First-principles data

compound; functional; remark; formation energy [eV/atom]
amorphous As18Te19Se63 (at.%); r2SCAN+rVV10; -; 0.035
amorphous As8Te27Se65 (at.%); r2SCAN+rVV10; -; 0.064
amorphous Sb15Se74.8S10.2 (at.%); r2SCAN+D3; "a learned potential made the glass; the network and its density may be an artifact of the potential"; -0.001
amorphous As12Te88 (at.%); r2SCAN+rVV10; -; 0.114
amorphous As15Te33S26Se26; r2SCAN+rVV10; -; 0.050
amorphous Sb24Te46Se30 (at.%); r2SCAN+rVV10; -; -0.023
amorphous Ge7Te55Se38 (at.%); r2SCAN+rVV10; -; 0.045